First-principles data

| formula | space group | case | method | remark | result |
|---|---|---|---|---|---|
| amorphous Si3N4 with 4.3 NH2 and 4.3 NH per nm² | - | reaction Ru(dmbd)(CO)3 → RuC9H10O3(NH2)* (in which the surface's Si-N bond parts, with what it took from the surface in brackets; Ru(dmbd)(CO)3 = tricarbonyl(2,3-dimethylbutadiene)ruthenium) at a full inhibitor layer of acetic acid (bound by AcOH + NH2* → C2H3O2* + NH3; 4.3 per nm²), 1.16 nm² cell, gas at 10 Pa | transition-state theory on HSE06-D3(BJ)//r²SCAN+rVV10 | not checked against measurements; its edge-sharing tetrahedra may be unusually reactive; one patch of a glass that a learned potential made; the slab has a lower form; with estimated vibrations | Arrhenius activation energy of the reaction from the adsorbed state (250 °C) 1.65 eV; log10 of the rate constant of the reaction from the adsorbed state in s⁻¹ (250 °C) -4.8; log10 of the reverse rate constant in s⁻¹ (250 °C) -2.4; log10 of the reaction probability per collision (250 °C) -17.6 |
| a free-standing (011) film of 8 cation layers cut from monoclinic (P21/c) ZrO2 | - | with 1 × (3 O replaced by 2 N) on each face per 38 Å² cell | r²SCAN+rVV10 | not checked against measurements; the k-mesh can miss a band edge | ionisation energy (mean of both faces) 5.19 eV; electron affinity (mean of both faces) 1.81 eV; computed band gap (counting any surface states) 3.38 eV |
| the aqueous cleavage of the B-O bond of BF2-OSi(OH)3 (a cluster model of borosilicate glass) by acid hydrolysis with H3O⁺ | - | 3 further explicit waters, etchant at 1 mol/L, associative path | LC-ωPBE-D3(BJ)/SMD//B3LYP-D4 | this method missed its lab check; in ωB97M-V/SMD it lies below a neighboring minimum, so is no barrier from that side; probably too high, as the hydronium must stay beside the bond | Gibbs energy of the second transition state relative to the separated reactants (H transfer, 25 °C) 5.3 kJ/mol |
| the gas-phase dissociative ionization e⁻ + Zr(NH2)3(NMe2) → Zr(NH2)3⁺ + NMe2 + 2 e⁻ | - | - | B2GP-PLYP-D3(BJ)//ωB97X-D3(BJ) | not checked against measurements | thermochemical threshold energy at 0 K 9.57 eV |
| clean monoclinic HfO₂(-111) | - | ordered monolayer of the thiol C11H25NS (R-SH → RS* + H*, R = 11-aminoundecyl, H* on a surface anion), 4.58 molecules/nm², 2 per cell | BEEF-vdW on rev-vdW-DF2 geometries | this kind of calculation missed its lab check; such changes were mostly too negative; protons moved, so the layer isn't quite the equation's product | change in work function on coating (the step in the vacuum level, with no band bending) -0.38 eV |
| Li₂Tl | Cmcm | r²SCAN geometry, a < c < b setting | PBEsol + Boltzmann transport with a constant mean free path | the same calculation in r2SCAN missed its lab check | apparent carrier density from the size of the mean Hall coefficient at 295 K 3.50 ×10²² cm⁻³; Hall mobility at 295 K per nm of mean free path 1.24 cm²/(V s) |
| slab of Pca2_1 Hf₀.₅Zr₀.₅O₂(111) in contact on both sides with the V face of short-circuited VN(111) electrodes | - | 6 cation planes thick, ordered alloy, rock-salt VN strained to fit the film, abrupt single-domain model, polarization counted from cubic fluorite, planes counted from the interface that the polarization points away from | r²SCAN+rVV10 | not checked against measurements; the electrode is strained by up to 6.9%; an electrode reconstructed | mean cation Bader charge in cation plane 1 2.41 e; mean cation Bader charge in cation plane 2 2.67 e; mean cation Bader charge in cation plane 3 2.67 e; mean cation Bader charge in cation plane 4 2.67 e; mean cation Bader charge in cation plane 5 2.67 e; mean cation Bader charge in cation plane 6 2.16 e |
| amorphous InGaZnO4 of low density (5.53 g/cm³) | - | O atom (bonded to 3 In and 1 Zn; 3.66 Å from the defect) at interstitial H (charge -1; as a hydroxyl; nearest metals Ga at 2.4 Å, In at 2.6 Å, In at 2.8 Å, Ga at 2.8 Å and In at 2.8 Å) | HSE06 on r²SCAN geometries | such values missed their lab check; a learned potential made the glass; the structure isn't a minimum in HSE06; metals trap two of the electrons, and in HSE06 such forms are almost never as stable as charge +1; includes a lasting rearrangement of the glass | quadrupole coupling C_Q of ¹⁷O 0.65 MHz |
| the gas-phase addition OsO4 + H2 → OsH(O)3(OH) | - | - | transition-state theory with Eckart tunneling on PBE0-D3(BJ)//ωB97X-D3(BJ) | not checked against measurements; may be far slower at low pressure | log10 of the rate constant in cm³ molecule⁻¹ s⁻¹ (100 °C, high-pressure limit) -39.2; log10 of the rate constant in cm³ molecule⁻¹ s⁻¹ (200 °C, high-pressure limit) -34.2; log10 of the rate constant in cm³ molecule⁻¹ s⁻¹ (300 °C, high-pressure limit) -30.4; log10 of the rate constant in cm³ molecule⁻¹ s⁻¹ (400 °C, high-pressure limit) -27.6 |
| the gas-phase dissociation W(CO)3(NH3) → W(CO)3 + NH3 | - | - | ωB97M-V//ωB97X-D3(BJ) | not checked against measurements | bond dissociation energy at 0 K 1.60 eV |
| one Mo atom on a free-standing octahedral (1T) ZrS₂ monolayer missing one S atom from the upper face and a nearest S atom from the lower face | - | adsorbed state, 46-atom supercell of the sheet | HSE06+rVV10 on r²SCAN+rVV10 geometries | - | highest filled level relative to the vacuum (on the atom's side) -5.42 eV; lowest empty level relative to the vacuum (on the atom's side) -4.89 eV |
| cleavage of the Si–Ge bond by aqueous OH⁻ in the SiH₂(OH)-Ge(GeH₃)₃ cluster model of SiGe | - | microsolvated by 3 extra waters, 1 mol/L etchant, associative route | ωB97M-V/SMD//B3LYP-D4 | this method missed its lab check; ωB97M-V's barriers for Ge and SiGe are far above those from measured etch rates | Gibbs energy barrier at 25 °C (largest rise from the reactants or any minimum reached first) 53.2 kJ/mol; log10 of the Eyring rate per bond in s⁻¹ (25 °C, 1 mol/L of etchant) 3.5; log10 of the second-order Eyring rate constant per bond in L mol⁻¹ s⁻¹ (25 °C, dilute limit) 5.6 |
| gas-phase formation of Rh(NH₂NH)(CO)₂ and HCl from RhCl(CO)₂ and N₂H₄ by protonolysis | - | - | CCSD(T)//ωB97X-D3(BJ) | the same calculation in ωB97M-V missed its lab check on transition metals' reaction enthalpies | reaction enthalpy at 298 K -19.2 kJ/mol |
| W replacing Ga, plus added H, near the interface of an amorphous HfO₂ layer on amorphous InGa₃Zn₂O₈ | - | distance from interface 1 into the amorphous InGa₃Zn₂O₈: 1.5 Å | HSE06 hybrid DFT | one site in one model; includes a wider rearrangement of the stack; not checked against measurements | binding energy (positive if bound) relative to interstitial H 4.9 Å into the amorphous InGa3Zn2O8 (Fermi level at the VBM of amorphous InGa3Zn2O8) 0.74 eV; binding energy (positive if bound) relative to interstitial H 4.9 Å into the amorphous InGa3Zn2O8 (Fermi level at the CBM of amorphous InGa3Zn2O8) 0.74 eV |
| gas-phase reaction Y(OiPr)3 + NH3 → Y(NH2)(OiPr)2 + iPrOH | - | - | r²SCAN-D4//PBE0-D3(BJ) | not checked against measurements; the saddle lies below the separated products; the reactants first form a complex; the barrier from the reactants' complex may be much higher | activation enthalpy at 298 K (one step, from separated reactants) -36.0 kJ/mol |
| polar orthorhombic HfO₂ (space group 29) with cation-site Ba at 3.12% and compensating O vacancies on 1.56% of the O sublattice | - | (111) layer strained biaxially by -1%, random alloy modelled by a single Hf₃₁BaO₆₃ SQS, no domain walls, long axis as 1 and polarization direction as 3, fluorite taken as the nonpolar reference | DFT (PBEsol) | not checked against measurements | elastic constant C44 90 GPa; elastic constant C55 90 GPa; elastic constant C66 124 GPa |